First-principles data

La2P (I4/mmm), -0.75% biaxial strain in the (001) plane
functional: SevenNet-0 (machine-learned potential)
volume per atom: 27 Å3/atom

Hg2Cd2SeTe3 (P3m1)
functional: r2SCAN
density ρ: 6.641 g/cm^3
⟨dNN⟩: 2.781 angstrom
unit cell dimension a: 4.577 angstrom
unit-cell parameter c: 14.99 angstrom
⟨d⟩ from the Cd site to its 4 NNs: 2.828 angstrom

Ga3Al3Sb2PAs3 (Cm), -3% uniaxial strain along [100]
functional: PBEsol0
calculated E_gap: 1.8 eV

Ba6ZnAu (I4/mmm)
functional: r2SCAN
volume per atom: 48 Å3/atom

Rh3Ag2Cu2 (I4mm)
functional: optB88-vdW
volume per atom: 15 Å3/atom

La3BiSe2 (P-3m1), at 0.5 GPa
functional: LAK
calculated E_gap: 0.0 eV

Zr3RuZn2 (I4/mmm), I4/mmm order with 67% unlike pairs
functional: r2SCAN+SOC
remark: doubtful: it includes the strain energy of another functional's geometry
heat of formation: -0.4 eV per atom

C4H12Ag2N4O8Pt (P2_1/c)
functional: TM
calculated minimum direct band gap: 1.748 eV